{"formula": "c-elemental silicon", "case": "Ni-B pair (Ni_{i}–B_{Si}), N↑ − N↓ equivalent to 1 μB at q = 0 and 0 μB at q = -1", "xc": "DFT-r2SCAN", "remark": "the carrier changes its orbital on the way; one vibration describes it poorly; from an extrapolated curve; such barriers missed their lab check, and real ones can be far lower", "Marcus activation energy for hole capture by the defect in charge state -1 [eV]": 0.00}
{"formula": "beta-trisilicon tetranitride", "case": "Cr on the Si site (Cr_{Si}), N↑ − N↓ equivalent to 2 μB at q = 0 and 3 μB at q = -1", "xc": "DFT-r2SCAN", "remark": "such barriers missed their lab check, and real ones can be far lower", "Marcus barrier height for electron trapping at the defect with charge 0 [eV]": 1.15, "classical hole-capture energy barrier from the crossing of the configuration-coordinate curves, initial charge -1 [eV]": 0.75, "Marcus activation energy for hole capture by the defect in charge state -1 [eV]": 0.69}